DFT results

monoclinic HfO2, substitutional C on the O site neighboring the H interstitial (C_O–H_i), 3-fold Hf-coordinated O site, mean distance 2.08 Å, total magnetic moment 0 μB for q = +3 and 1 μB for q = +2, metastable configuration for q = +3 | HISS (remark: it has rearranged away from the named sites; one charge is never the lowest (negative U); one vibration describes it poorly; such values missed their lab check) | Huang-Rhys parameter for charge state +3, from the relaxed geometry of charge state +2: 34 | effective harmonic phonon energy of the q = +3 potential energy curve in the +3/+2 configuration coordinate diagram: 67 meV | effective harmonic phonon energy of the q = +2 potential energy curve in the +3/+2 configuration coordinate diagram: 41 meV
(0001) surface of β-Si3N4 covered by 6.0 NH2 and 6.0 NH per nm², reaction N-H* + Si2Cl6 → N-SiCl3* + SiHCl3 (first ligand exchange; SiCl3 = trichlorosilyl), 1.50 nm² surface cell | rev-vdW-DF2//r2SCAN+rVV10 (remark: r2SCAN+rVV10 missed its lab check on barriers; a higher saddle may lie on the way) | relative energy of the transition state (zero = separated reactants): 0.51 eV | backward barrier from the adsorbed products: 1.99 eV
CH3CH2OH* dissociation to CH3CHOH* and H* on the Ru(0001) surface with 1.9 preadsorbed EtCp ligands per nm², surface cell area 1.59 nm² | harmonic transition-state theory on RPBE//rev-vdW-DF2 | log10 of the reverse rate constant in s⁻¹ at 300 °C, per site at unit coverages: 0.8 | log10 of the reactive sticking probability at 300 °C, assuming no blocking by the layer: -18.7
bixbyite In2O3 (Ia-3), Ge on In's site next to interstitial F, charge +1, spin 1/2, on the In site with 6 O at a mean 2.18 Å, about C1 symmetry, nucleus: In with 6 O at 2.12 to 2.31 Å, 4.45 Å from the atom with the most spin | DFT-HSE06 (remark: a lower, rearranged state exists) | CQ(¹¹⁵In): 177 MHz | η: 0.62 | Voronoi spin population of the atom: 0.002 electrons | spin-up minus spin-down s occupation in the atom's PAW sphere: -0.001 electrons | integrated p spin density inside the atomic PAW sphere: 0.001 electrons | Nd↑ − Nd↓ in the atom's PAW sphere: 0.003 electrons
orthorhombic RhSi, relaxed using the r2SCAN functional, b the shortest axis and c the longest | LAK + Boltzmann transport with a constant mean free path (remark: the same calculation in r2SCAN missed its lab check; the mean Hall coefficient's sign depends on the scattering that is assumed; so anisotropic that a polycrystal's value can lie far from the mean) | weak-field ordinary Hall coefficient at 295 K with the magnetic field along the a axis: 1.43 ×10⁻¹⁰ m³/C | normal Hall coefficient at 295 K (low field along b, negative for n-type conduction): 1.72 ×10⁻¹⁰ m³/C | ordinary Hall coefficient R0 in the low-field limit (T = 295 K, H ∥ c, negative for electrons): -4.90 ×10⁻¹⁰ m³/C | directionally averaged low-field Hall coefficient R0 at T = 295 K: -0.584 ×10⁻¹⁰ m³/C
second transition state in the aqueous cleavage of the Ge-Ge bond of Ge(GeH3)3-GeH3 (a cluster model of germanium) by F⁻, 3 further explicit waters, etchant at 1 mol/L, direct path with no adduct; at this point: Ge-O forms and H transfer | B3LYP-D4/C-PCM | Ge–Ge distance to the leaving group: 4.289 Å | magnitude of the unstable-mode frequency: 1419 cm-1 | Ge-O distance (forming bond): 2.172 Å | ∠(incoming group···central atom–leaving group): 44 degrees
gas-phase dissociation CuH(acac)⁺ (rearranged) → Cu(acac) + H⁺, acac: acetylacetonato | ωB97M-V//ωB97X-D3(BJ) (remark: not checked against measurements) | D(0 K): 9.02 eV
clean C54-TiSi2(001), surface Si atom (bonded to Si and 4 Ti, and to W of the adsorbate; 0.1 Å below the adsorbate-free surface's top heavy atom; one of 2 alike) beside reacted WF6 (split into F4W (on Si and Ti), F (on Si and Ti) and F (on Ti)), surface concentration Γ = 0.64 nm⁻² | PBEsol ΔSCF on r2SCAN+rVV10 geometries (remark: its lab check passed, but had no case like this; the thin slab distorts; the surface is metastable, as it has a lower form; other products may be lower) | Si 2p3/2 BE (vs. EF, one-point calibration to experiment): 99.17 eV | Si 2p3/2 core-level shift with respect to the substrate line: 0.01 eV
gaseous TiCl3(OSiH3) | PBE0-D3(BJ) | Ti-Cl internuclear separation (center-ligand): 2.181 Å | Ti-O internuclear separation (center-ligand): 1.742 Å | central Ti atomic charge from intrinsic atomic orbitals: 1.28 e | q(Ti) of the central atom from Bader analysis: 2.15 e
gaseous WCp(CO)(NO), name: carbonyl(cyclopentadienyl)(nitrosyl)tungsten | PBE0-D3(BJ)//ωB97X-D3(BJ) (remark: not checked against measurements) | first VDE of the corresponding monoanion: 1.95 eV
amorphous In-Zn-O with In:Zn = 2:1, In atom (bonded to 6 O; 3.69 Å from the defect) at an O vacancy (charge 0; the missing O was bonded to 3 In; nearest metals In at 1.4 Å, In at 2.1 Å, In at 2.4 Å, In at 3.3 Å and In at 3.3 Å) | DFT-r2SCAN (remark: such values missed their lab check, which had only other elements; a learned potential made the glass) | ¹¹⁵In NQCC (C_Q): -159 MHz | quadrupole asymmetry parameter η: 0.46
H3PO4-mediated Ga–O bond scission in the Ga2O3 model cluster Ga(OH)F(H2O)-OGa(OH)2(H2O) in water, 3 additional explicit water molecules, 1 M etchant, pathway in which the metal first binds the incoming group | PBE0-D3(BJ)/SMD//B3LYP-D4 (remark: this method missed its lab check; the change with temperature is unreliable; the metal has fewer neighbors than in many solids, so may react far more easily than its film; the metal may hold too few waters; ωB97M-V's barriers on metals are below measured ones; forms with a further bridge, which can be much lower, were left out) | decadic logarithm of the Eyring–Polanyi rate per bond in s⁻¹ at 80 °C with etchant at 1 mol dm⁻³: 6.3 | decadic logarithm of the Eyring–Polanyi rate per bond in s⁻¹ at 160 °C with etchant at 1 mol dm⁻³: 7.5